HfWO4 (Cmmm), (100) surface, 13.5 Å film by DFT-LDA => work function 5.04 eV
HfPtSi2 (Pmn21), (100) surface, 8.2 Å film by DFT (PBE) => work function 4.26 eV
marcasite-type chromium diantimonide, (0 0 1) surface, film thickness 7.8 Å by DFT (PBE) (remark: not the ground state) => work function 4.15 eV
TiNbCN (R3m), (11-20) surface, 6.1 Å film by DFT (PBE) => work function 3.76 eV
Pb2SeTe (R-3m), (11-20) surface, 6.7 Å film by DFT (PBEsol) => work function 4.46 eV
Sn8AuPd (#21), (0 1 0) surface, film thickness 17.3 Å by DFT (PBEsol) => work function 4.06 eV
Ba2N (R-3m), (10-11) surface, 13.4 Å film by AM05 => work function 0.18 eV
Zr5HfN6 (#12), (1 0 0) surface, film thickness 20.7 Å by DFT (PBE) => work function 2.19 eV